Calculated properties

WSi2 (I4/mmm), Ru migration by the vacancy mechanism, on W's site, paired with a vacancy of W | RPBE on r2SCAN geometries (remark: not checked against measurements; an upper bound; activation energies built on it missed their lab check) | activation energy for migration within the (001) plane: 6.42 eV | E_m (3D), upper bound: 7.94 eV | E_saddle,max (solute hops) − E_min (solute–vacancy pair): 4.73 eV